DFT results

dissociation of BiBr<sub>2</sub>⁻ into BiBr and Br⁻ in the gas phase | ωB97M-V//ωB97X-D3(BJ) (remark: not checked against measurements) | dissociation energy at 0 K 1.44 eV
a-HfO<sub>2</sub> slab with 6.7 surface OH per nm², reaction C6H15OSi* + H* → C6H16OSi at a full inhibitor layer of butyl(dimethylamino)dimethylsilane (bound by SiMe2(nBu)(NMe2) + H* → SiC6H15* + C2H7N; 2.5 per nm²), 1.19 nm² cell | HSE06-D3(BJ)//r²SCAN+rVV10 (remark: r2SCAN+rVV10 missed its lab check on layers' densities and losses; crowded by its periodic images; one patch of a glass that a learned potential made) | activation barrier 0.47 eV
InGaZnO<sub>4</sub> in the amorphous phase, O atom (bonded to 1 In and 2 Ga; to 1 In, 2 Ga and 1 Zn without the defect; 2.51 Å from the defect) at an O vacancy (charge +2; the missing O was bonded to 2 In and 1 Ga; nearest metals In at 2.3 Å, Ga at 2.9 Å, In at 3.0 Å, Ga at 3.7 Å and Ga at 3.8 Å) | LAK on r²SCAN geometries (remark: such values missed their lab check; a learned potential made the glass) | quadrupole coupling C_Q of ¹⁷O 5.02 MHz
silicon, Ta<sub>Si</sub>, neutral, 1 unpaired electron | HSE06 (partly with r²SCAN force constants) + T-matrix and Boltzmann transport (remark: the same calculation in r2SCAN missed its lab check; leaves out scattering by the defect's spin or reorientation; rough, as its electronic state depends on the k-points) | lattice thermal conductivity at 300 K (1e17 defects/cm³) 171 W/(m K) | lattice thermal conductivity at 300 K (1e18 defects/cm³) 157 W/(m K) | lattice thermal conductivity at 300 K (1e19 defects/cm³) 116 W/(m K) | lattice thermal conductivity at 300 K (1e20 defects/cm³) 52.6 W/(m K)
vacancy of O at the 180° domain wall on (11-20) in R3c LiNbO3, the Y wall, charge +2, defect at (0.25, 0.625, 0.875) of the non-polar parent's rhombohedral cell, one defect per 82 Å² of wall | LDA on r²SCAN+rVV10 geometries (remark: not checked against measurements; uncorrected for its images' field, which can attract the wall) | binding energy to the wall (positive if they attract) 0.064 eV | size of its energy difference between the two domains 0.011 eV
polar Pca2₁ phase of ZrO<sub>2</sub> with 9.38 cat.% Be and compensating vacancies on 4.69% of O sites, stress-free, one quasi-random Zr29Be3O61 cell | r²SCAN+rVV10 (remark: a more distorted form of the stress-free polar phase is lower) | mean Bader charge of Be 1.76 e | mean Bader charge of Zr 2.68 e | mean Bader charge of O -1.36 e
gaseous MoOS2⁺, doublet, rearranged, cation of: oxodisulfidomolybdenum | ωB97X-D3(BJ) | Hirshfeld charge on the Mo atom 0.98 e | Hirshfeld charge on the O atom -0.22 e | Hirshfeld charge on each S atom 0.12 e | Hirshfeld spin population on the Mo atom 1.54 | Hirshfeld spin population on the O atom 0.00 | Hirshfeld spin population on each S atom -0.27
gas-phase dissociative ionization e⁻ + SiMe2(SiH3) → SiMe2 + SiH3⁺ + 2 e⁻ | PBE0-D3(BJ)//ωB97X-D3(BJ) (remark: not checked against measurements) | thermochemical threshold energy at 0 K 10.68 eV